Relaxed structures from a DFT study of Si on As's site at the As core of the perfect 60° dislocation in GaAs (F-43m)

They can include metastable forms and reference structures, such as a clean host or a free molecule. Learned potentials proposed many of the starting structures, and made any amorphous part.

The defect in the dipole's cell (As287Ga288Si, net moment 1 μB), relaxed in r2SCAN:
576
Lattice="18.9511 -19.7375 -0.8986 22.6495 19.7375 0.508 0 0 16.0337" pbc="T T T"
As 24.818 -0.432 -0.215
As 23.01 -3.705 0.026
Ga 18.326 -2.879 0.021
Ga 25.317 -2.868 0.026
As 16.085 -3.747 0.112
As 20.658 -16.86 0.204
Ga 23.041 -16.029 0.21
As 23.195 -13.558 0.235
As 25.606 -10.265 0.235
Ga 20.928 -9.451 0.225
As 20.87 -6.99 0.171
As 27.956 -6.911 0.214
Ga 16.258 -6.193 0.232
Ga 23.177 -6.168 0.15
As 30.336 -3.429 0.194
Ga 16.133 -16.039 0.26
As 16.281 -13.584 0.32
Ga 25.554 -12.755 0.254
Ga 18.585 -12.741 0.262
As 18.624 -10.284 0.266
Ga 27.952 -9.429 0.278
Ga 30.299 -5.984 0.278
Ga 14.067 -9.487 0.382
As 14.005 -7.063 0.391
Ga 11.613 -3.175 0.376
As 10.993 -0.81 0.366
As 11.784 -10.297 0.501
Ga 32.88 -2.735 0.493
Ga 9.471 -6.482 0.566
As 7.147 -7.089 0.7
As 9.447 -4.124 0.66
As 40.437 -0.438 0.655
As 33.509 -0.317 0.731
Ga 35.922 0.444 0.686
As 36.469 2.866 0.83
Ga 5.174 -2.861 0.865
Ga 1.212 0.44 1.042
Ga 32.142 3.965 1
Ga 34.448 7.035 0.952
As 5.654 -0.425 1.054
Ga 8.025 0.387 1.141
As 8.794 2.787 1.122
As 29.906 3.105 1.138
As 32.134 6.352 1.051
Ga 29.803 10.249 1.148
Ga 27.558 7.06 1.233
As 27.512 9.476 1.246
Ga 11.328 3.48 1.306
As 11.311 6.023 1.272
Ga 13.652 6.933 1.342
As 13.657 9.454 1.283
Ga 22.975 10.282 1.347
Ga 25.333 13.588 1.329
Ga 25.442 3.738 1.414
As 18.406 6.156 1.416
As 25.309 6.181 1.351
Ga 20.712 6.985 1.406
As 20.67 9.445 1.376
Ga 16.003 10.277 1.353
As 23.029 12.737 1.373
As 16.064 12.764 1.355
Ga 18.426 13.559 1.394
As 25.505 16.04 1.407
As 16.255 2.841 1.486
As 23.206 2.859 1.511
Ga 18.558 3.692 1.505
As 18.624 16.022 1.452
Ga 21.001 16.864 1.457
As 14.424 -0.524 1.674
Ga 16.67 0.394 1.704
Ga 23.615 0.421 1.746
As 21.358 -0.439 1.77
As 28.271 -0.355 1.784
As 19.513 -3.715 2.042
Ga 21.789 -2.879 2.001
As 26.601 -3.651 2.074
Ga 14.907 -2.935 2.099
Ga 28.947 -2.767 2.128
Ga 30.271 0.901 2.068
Ga 19.549 -16.024 2.217
Ga 22.045 -12.733 2.24
As 22.094 -10.266 2.231
Ga 24.423 -9.447 2.231
As 17.416 -7.011 2.234
As 24.386 -6.971 2.17
Ga 19.694 -6.17 2.168
Ga 26.713 -6.131 2.195
As 17.211 -16.884 2.251
As 19.716 -13.564 2.258
Ga 15.186 -12.734 2.339
As 29.119 -10.299 2.304
Ga 17.483 -9.459 2.276
As 31.477 -6.876 2.313
As 15.2 -10.299 2.369
Ga 12.856 -6.271 2.412
As 12.721 -3.853 2.412
Ga 10.639 -9.531 2.532
Ga 33.856 -6.116 2.455
As 34.018 -3.633 2.504
Si 9.56 -0.819 2.517
As 10.603 -7.134 2.585
Ga 36.457 -2.861 2.564
Ga 6.099 -6.181 2.724
Ga 8.563 -3.02 2.65
As 36.979 -0.432 2.68
Ga 39.365 0.42 2.669
As 6.246 -3.751 2.807
Ga 32.576 0.729 2.779
Ga 35.469 3.785 2.854
As 35.544 6.206 2.935
As 2.28 -0.417 3.041
As 33.177 3.083 2.974
Ga 4.669 0.416 3.103
As 5.227 2.857 3.107
Ga 7.672 3.647 3.143
Ga 30.998 7.108 3.08
As 30.963 9.508 3.134
Ga 28.762 3.899 3.161
As 7.762 6.135 3.169
As 28.719 6.305 3.221
Ga 10.138 6.915 3.252
As 24.119 9.461 3.342
Ga 12.489 10.333 3.266
Ga 26.402 10.313 3.267
As 26.447 12.75 3.309
As 12.684 2.751 3.355
As 26.596 2.913 3.425
Ga 15.005 3.663 3.446
As 14.887 6.144 3.369
As 21.885 6.164 3.416
Ga 17.214 6.98 3.406
Ga 24.164 7.011 3.36
As 17.184 9.455 3.366
Ga 19.513 10.27 3.38
As 19.575 12.734 3.395
Ga 21.905 13.566 3.387
Ga 24.438 16.888 3.429
As 19.766 2.863 3.536
Ga 22.04 3.708 3.5
As 22.102 16.023 3.45
Ga 13.214 0.312 3.608
Ga 20.158 0.417 3.734
Ga 27.04 0.499 3.736
As 17.897 -0.438 3.752
As 24.818 -0.43 3.794
As 23.01 -3.704 4.035
Ga 18.329 -2.875 4.024
Ga 25.317 -2.866 4.035
As 16.09 -3.75 4.111
As 20.661 -16.861 4.211
Ga 23.044 -16.026 4.206
As 23.196 -13.556 4.243
As 25.607 -10.264 4.247
Ga 20.928 -9.451 4.234
As 20.871 -6.989 4.179
As 27.956 -6.91 4.224
Ga 16.261 -6.194 4.238
Ga 23.177 -6.167 4.159
As 30.336 -3.428 4.204
Ga 16.133 -16.038 4.269
As 16.282 -13.583 4.328
Ga 25.557 -12.755 4.268
Ga 18.585 -12.74 4.269
As 18.624 -10.283 4.274
Ga 27.952 -9.427 4.29
Ga 30.299 -5.983 4.287
As 11.11 -0.639 4.281
Ga 14.069 -9.486 4.387
As 14.007 -7.063 4.393
As 11.786 -10.297 4.511
Ga 11.607 -3.026 4.451
Ga 32.88 -2.735 4.502
Ga 9.459 -6.338 4.606
As 7.157 -7.046 4.713
As 9.42 -3.949 4.701
As 40.438 -0.436 4.665
As 33.508 -0.317 4.74
Ga 35.922 0.444 4.695
Ga 5.205 -2.846 4.825
As 36.469 2.866 4.838
Ga 8.571 0.295 4.863
As 5.892 -0.485 4.995
Ga 1.214 0.437 5.05
Ga 32.141 3.966 5.01
Ga 34.447 7.036 4.961
As 8.916 2.78 5.123
As 29.905 3.106 5.148
As 32.133 6.353 5.06
Ga 27.564 7.075 5.242
Ga 29.815 10.284 5.158
Ga 11.377 3.522 5.304
As 11.336 6.053 5.277
Ga 13.667 6.955 5.35
As 13.666 9.469 5.293
As 27.524 9.495 5.256
Ga 25.342 13.588 5.328
Ga 25.445 3.746 5.423
As 18.41 6.164 5.425
As 25.315 6.19 5.36
Ga 20.716 6.99 5.415
As 20.673 9.449 5.384
Ga 16.01 10.286 5.362
Ga 22.978 10.284 5.354
As 23.036 12.739 5.378
As 16.069 12.771 5.364
Ga 18.43 13.563 5.402
As 25.534 16.033 5.397
As 16.261 2.852 5.496
As 23.209 2.864 5.521
Ga 18.562 3.7 5.516
As 18.628 16.025 5.461
Ga 21.005 16.865 5.466
As 14.481 -0.516 5.654
Ga 16.706 0.409 5.723
As 21.359 -0.434 5.781
As 28.269 -0.354 5.794
Ga 23.616 0.425 5.755
As 19.513 -3.712 6.049
Ga 21.789 -2.876 6.009
As 26.6 -3.65 6.083
Ga 14.931 -2.926 6.1
Ga 28.947 -2.766 6.137
Ga 30.27 0.902 6.078
Ga 19.55 -16.023 6.219
Ga 22.045 -12.733 6.246
As 22.094 -10.265 6.24
Ga 24.423 -9.446 6.24
As 17.416 -7.01 6.241
As 24.386 -6.97 6.179
Ga 19.694 -6.168 6.175
Ga 26.713 -6.13 6.205
As 17.212 -16.885 6.258
As 19.716 -13.563 6.266
Ga 15.186 -12.732 6.346
As 29.119 -10.303 6.314
Ga 17.483 -9.458 6.283
As 31.476 -6.877 6.323
As 15.201 -10.297 6.376
Ga 12.865 -6.268 6.412
As 12.75 -3.852 6.409
Ga 10.636 -9.513 6.529
Ga 33.856 -6.116 6.464
As 34.017 -3.633 6.513
As 10.605 -7.112 6.578
Ga 36.456 -2.861 6.572
Ga 6.076 -6.2 6.745
As 36.978 -0.433 6.687
Ga 39.363 0.419 6.676
As 6.156 -3.77 6.831
Ga 8.453 -3.061 6.773
Ga 32.576 0.729 6.787
Ga 35.469 3.785 6.862
As 35.545 6.207 6.942
As 2.337 -0.424 7.018
Ga 4.763 0.396 6.986
As 33.177 3.083 6.982
As 9.067 -0.696 7.09
As 5.243 2.846 7.088
Ga 7.686 3.604 7.121
Ga 30.998 7.116 7.087
As 30.965 9.517 7.14
Ga 28.762 3.903 7.169
As 7.773 6.107 7.166
As 28.72 6.31 7.229
As 12.674 2.726 7.347
Ga 10.142 6.908 7.258
Ga 12.489 10.332 7.276
Ga 26.397 10.308 7.277
As 26.429 12.742 7.322
As 26.597 2.916 7.434
As 14.884 6.136 7.377
As 21.884 6.164 7.425
Ga 17.21 6.976 7.416
Ga 24.163 7.01 7.369
As 17.183 9.453 7.374
As 24.115 9.458 7.351
Ga 19.513 10.269 7.388
As 19.578 12.734 7.402
Ga 21.91 13.567 7.391
Ga 24.462 16.889 7.415
Ga 13.149 0.259 7.518
As 19.766 2.864 7.546
Ga 14.992 3.65 7.457
Ga 22.04 3.709 7.51
As 22.117 16.023 7.452
Ga 27.037 0.501 7.745
As 17.905 -0.437 7.773
As 24.815 -0.428 7.805
Ga 20.163 0.419 7.751
As 23.009 -3.701 8.043
Ga 18.333 -2.875 8.035
Ga 25.316 -2.864 8.043
As 16.096 -3.747 8.122
As 20.667 -16.864 8.208
Ga 23.051 -16.04 8.196
As 23.2 -13.567 8.243
Ga 20.928 -9.448 8.24
As 20.87 -6.987 8.187
As 27.956 -6.913 8.233
Ga 16.263 -6.19 8.246
Ga 23.176 -6.164 8.167
As 30.335 -3.429 8.212
Ga 16.133 -16.039 8.274
As 16.283 -13.584 8.334
Ga 25.561 -12.769 8.263
Ga 18.585 -12.739 8.276
As 18.624 -10.282 8.282
As 25.609 -10.274 8.251
Ga 27.952 -9.432 8.298
Ga 30.299 -5.985 8.296
Ga 14.069 -9.483 8.394
As 14.009 -7.06 8.398
Ga 11.641 -3.032 8.432
As 11.129 -0.666 8.409
As 11.784 -10.288 8.509
Ga 32.879 -2.736 8.51
Ga 9.469 -6.368 8.615
As 7.159 -7.053 8.724
As 9.46 -3.985 8.728
As 40.454 -0.44 8.66
As 33.508 -0.318 8.748
Ga 35.921 0.442 8.702
As 36.471 2.863 8.844
Ga 5.176 -2.861 8.867
Ga 1.24 0.433 9.025
Ga 32.142 3.968 9.017
Ga 34.447 7.042 8.964
As 5.728 -0.443 9.063
Ga 8.148 0.341 9.081
As 32.134 6.356 9.066
As 8.835 2.751 9.156
As 29.906 3.107 9.155
Ga 29.814 10.278 9.168
Ga 11.357 3.461 9.307
As 11.317 6.012 9.283
Ga 27.563 7.073 9.251
As 13.658 9.453 9.301
As 27.523 9.492 9.265
Ga 25.334 13.588 9.342
Ga 25.443 3.744 9.433
As 18.405 6.158 9.434
As 25.313 6.188 9.369
Ga 13.652 6.933 9.356
Ga 20.712 6.986 9.424
As 20.67 9.446 9.393
Ga 16.003 10.277 9.37
Ga 22.975 10.282 9.363
As 23.03 12.738 9.388
As 16.066 12.765 9.372
Ga 18.428 13.559 9.409
As 25.507 16.039 9.418
As 16.251 2.842 9.504
As 23.207 2.863 9.53
Ga 18.552 3.693 9.524
As 18.63 16.022 9.466
Ga 21.009 16.864 9.464
As 14.438 -0.531 9.637
Ga 16.669 0.394 9.726
As 21.353 -0.435 9.799
As 28.27 -0.354 9.801
Ga 23.612 0.425 9.769
Ga 21.789 -2.876 10.02
As 19.514 -3.712 10.061
As 26.6 -3.651 10.091
Ga 14.926 -2.924 10.11
Ga 28.947 -2.766 10.146
Ga 30.271 0.903 10.085
Ga 19.552 -16.026 10.221
Ga 22.046 -12.736 10.247
As 22.094 -10.268 10.244
Ga 24.421 -9.447 10.241
As 24.385 -6.97 10.184
Ga 19.695 -6.168 10.185
Ga 26.712 -6.13 10.212
As 17.214 -16.885 10.263
As 19.716 -13.565 10.27
As 29.118 -10.314 10.321
Ga 17.484 -9.457 10.292
As 17.417 -7.008 10.251
As 31.476 -6.882 10.33
Ga 15.188 -12.736 10.352
As 15.204 -10.302 10.379
Ga 12.867 -6.275 10.421
As 12.747 -3.863 10.412
Ga 10.639 -9.528 10.538
Ga 33.855 -6.119 10.472
As 34.019 -3.635 10.52
As 10.609 -7.129 10.59
Ga 36.46 -2.863 10.577
As 36.984 -0.434 10.691
Ga 39.371 0.418 10.673
Ga 6.073 -6.212 10.753
Ga 8.459 -3.101 10.781
Ga 32.577 0.729 10.795
As 6.157 -3.78 10.85
Ga 35.471 3.782 10.866
As 35.547 6.203 10.942
As 2.277 -0.418 11.043
As 33.178 3.083 10.988
As 9.053 -0.735 11.109
Ga 4.654 0.434 11.06
As 5.212 2.863 11.112
Ga 30.998 7.11 11.095
As 30.965 9.511 11.149
Ga 7.656 3.623 11.15
Ga 28.762 3.9 11.177
As 7.761 6.116 11.181
As 28.719 6.307 11.237
Ga 10.138 6.893 11.265
Ga 12.486 10.324 11.284
Ga 26.394 10.303 11.286
As 26.424 12.738 11.331
As 12.661 2.707 11.359
As 26.597 2.914 11.442
As 14.875 6.126 11.385
As 21.88 6.16 11.433
Ga 17.203 6.969 11.423
Ga 24.159 7.006 11.377
As 17.178 9.446 11.383
As 24.111 9.454 11.36
Ga 19.508 10.265 11.397
As 19.571 12.729 11.411
Ga 21.901 13.564 11.402
Ga 24.433 16.887 11.436
Ga 13.135 0.24 11.529
Ga 14.98 3.641 11.463
Ga 22.034 3.704 11.519
As 22.097 16.021 11.464
As 19.758 2.86 11.554
As 17.868 -0.442 11.786
As 24.819 -0.43 11.813
Ga 20.136 0.413 11.763
Ga 27.04 0.499 11.753
Ga 18.327 -2.876 12.044
As 16.09 -3.744 12.133
As 23.009 -3.705 12.053
Ga 25.316 -2.867 12.052
As 20.652 -16.859 12.223
Ga 23.029 -16.02 12.218
Ga 20.928 -9.453 12.248
As 20.87 -6.99 12.196
As 27.956 -6.913 12.24
Ga 23.176 -6.168 12.175
As 30.337 -3.43 12.219
Ga 16.136 -16.039 12.282
As 16.282 -13.584 12.343
As 23.192 -13.552 12.254
Ga 18.586 -12.742 12.284
Ga 25.551 -12.749 12.271
As 18.624 -10.284 12.291
As 25.605 -10.261 12.257
Ga 27.952 -9.432 12.303
Ga 16.262 -6.19 12.256
Ga 30.299 -5.985 12.303
Ga 14.074 -9.497 12.399
As 14.015 -7.076 12.4
Ga 11.635 -3.038 12.431
As 11.793 -10.313 12.508
Ga 32.881 -2.736 12.517
As 11.12 -0.666 12.453
Ga 9.468 -6.388 12.622
As 7.156 -7.061 12.732
As 9.462 -4.004 12.74
As 40.431 -0.438 12.675
Ga 35.927 0.444 12.708
As 33.513 -0.317 12.754
Ga 5.16 -2.865 12.878
As 36.471 2.867 12.852
Ga 32.142 3.962 13.024
Ga 34.451 7.023 12.968
As 5.693 -0.445 13.076
Ga 8.115 0.317 13.075
Ga 1.2 0.442 13.052
As 32.135 6.349 13.074
As 8.811 2.734 13.166
As 29.906 3.102 13.162
Ga 29.813 10.27 13.176
Ga 11.332 3.44 13.313
As 11.311 5.998 13.295
Ga 27.562 7.069 13.259
As 13.655 9.446 13.31
As 27.52 9.488 13.273
Ga 25.443 3.741 13.44
As 18.399 6.15 13.442
As 25.312 6.185 13.377
Ga 13.646 6.923 13.365
Ga 20.706 6.98 13.432
As 20.665 9.441 13.401
Ga 16 10.272 13.379
Ga 22.97 10.278 13.371
As 23.024 12.734 13.396
As 16.063 12.761 13.381
Ga 18.425 13.556 13.419
Ga 25.328 13.583 13.352
As 25.495 16.035 13.426
As 16.237 2.833 13.512
As 23.207 2.86 13.537
Ga 18.544 3.684 13.533
As 18.624 16.02 13.477
Ga 21 16.862 13.48
As 14.367 -0.532 13.706
Ga 16.626 0.383 13.748
As 21.354 -0.439 13.798
As 28.272 -0.356 13.809
Ga 23.612 0.422 13.773
Ga 21.786 -2.88 14.028
As 19.509 -3.714 14.069
As 26.601 -3.652 14.099
Ga 14.926 -2.923 14.126
Ga 30.273 0.899 14.092
Ga 19.549 -16.024 14.241
As 24.386 -6.971 14.195
Ga 19.694 -6.17 14.194
Ga 26.713 -6.131 14.219
Ga 28.948 -2.768 14.153
As 17.211 -16.884 14.276
As 19.715 -13.564 14.283
Ga 22.045 -12.734 14.265
As 22.093 -10.267 14.256
As 29.117 -10.309 14.328
Ga 17.483 -9.459 14.301
Ga 24.421 -9.446 14.254
As 17.414 -7.01 14.261
As 31.475 -6.88 14.338
Ga 15.187 -12.734 14.363
As 15.2 -10.299 14.395
Ga 12.872 -6.305 14.421
As 12.76 -3.894 14.392
Ga 10.646 -9.567 14.534
Ga 33.854 -6.119 14.48
As 34.017 -3.635 14.529
As 10.623 -7.178 14.574
Ga 36.456 -2.862 14.589
As 36.979 -0.432 14.704
Ga 39.364 0.419 14.693
Ga 6.064 -6.227 14.761
Ga 8.431 -3.142 14.783
Ga 32.579 0.728 14.802
As 6.13 -3.797 14.857
Ga 35.471 3.784 14.878
As 33.178 3.083 14.997
As 35.545 6.206 14.958
As 8.883 -0.75 15.148
As 2.263 -0.415 15.052
Ga 4.633 0.447 15.073
As 5.203 2.873 15.119
Ga 7.64 3.649 15.147
Ga 30.996 7.101 15.101
Ga 28.761 3.894 15.184
As 7.754 6.136 15.18
As 28.717 6.3 15.245
As 30.963 9.499 15.155
Ga 10.134 6.9 15.27
Ga 12.486 10.326 15.291
Ga 26.389 10.296 15.293
As 26.416 12.73 15.339
As 12.636 2.708 15.391
As 26.595 2.911 15.45
As 14.869 6.118 15.395
As 21.879 6.158 15.44
Ga 17.201 6.963 15.433
Ga 24.158 7.003 15.384
As 17.176 9.442 15.392
As 24.108 9.451 15.367
Ga 19.507 10.262 15.406
As 19.571 12.728 15.42
Ga 21.901 13.563 15.412
Ga 14.978 3.629 15.478
Ga 22.036 3.703 15.525
As 22.099 16.021 15.475
Ga 24.435 16.887 15.452
As 19.762 2.858 15.559
Ga 13.119 0.269 15.664
As 17.884 -0.445 15.779
Ga 20.148 0.412 15.761
Ga 27.039 0.497 15.76
